Calculated properties

Calculations on one Ne atom in amorphous ZnSnO3 (at one cell's bottleneck, in a ring of 2 Sn, 4 Zn and 6 O atoms, centred 1.44 Å from the nearest atom of the undisturbed glass, closest contact Ne to O 2.18 Å) with r²SCAN on r²SCAN+rVV10 geometries (remark: not checked against measurements; a learned potential made the glass; bonds of the glass change) yield a percolation barrier for permeation through the glass, measured from the free gas of 2.72 eV. Calculations on one NH3 molecule in organosilicate glass (SiCOH) with CH2 as a quarter of its bridges (modelled as Si32C16O48H32) (at one cell's bottleneck, in a ring of 10 Si, 3 C and 7 O atoms, centred 2.07 Å from the nearest atom of the undisturbed glass, closest contact H to O 1.94 Å) with PBE0-D3(BJ) on r²SCAN+rVV10 geometries (remark: not checked against measurements; the glass is a bond-switching model) yield a percolation barrier for permeation through the glass, measured from the free gas of 0.29 eV and an activation energy for diffusion, from the most stable site to the top of the easiest path through the glass of 0.78 eV.